a regular Si-Si bond near the interface of SiO2 on relaxed Si0.75Ge0.25(001), 0.5 Å into the Si0.75Ge0.25 from interface 1, at a site bonded to 1 Ge + 1 O + 2 Si
functional: r²SCAN
remark: one site in one model; shallow levels aren't counted
defect charge q stable over the whole Si₀.₇₅Ge₀.₂₅ bandgap: 0.00 e